Calculated properties

## zircon-type lutetium orthovanadate (I4_1/amd), (110)-oriented surface, 7.4 Å slab
HSE06 results
ionization potential: 8.69 eV

## L12 trinickel silicide, neutral silicon antisite on the nickel site, supercell of 32 atoms
LDA results
mean density of states in a window of roughly ±0.4 eV centred on EF: 0.507 states/eV per atom

## ordered In0.5Ga0.5Se, neutral indium antisite on the gallium site in a sheet, 48-atom supercell, elemental reference states
MACE-MPA-0 (machine-learned potential) results
defect formation enthalpy ΔHf: 0.05 eV

## LuNiP (F-43m), (110) surface, 8.2 Å film
PBEsol results
E_surf: 1.66 J m⁻²